DFT results

r2SCAN predicts that a neutral N interstitial (Nᵢ) in Ir₂SrSi₂ (I4/mmm, No. 139) (supercell of 25 atoms) has an electronic DOS in a window of about ±0.4 eV centered on the Fermi energy of 0.285 states/eV per atom.

mBEEF predicts that a substitutional Zr impurity at the La site (ZrLa) (site 1 of 2) in La₅CaS₈ (I4̄, No. 82) (1 out of 10) has an electronic DOS in a window of about ±0.4 eV centered on the Fermi energy of 0.285 states/eV per atom.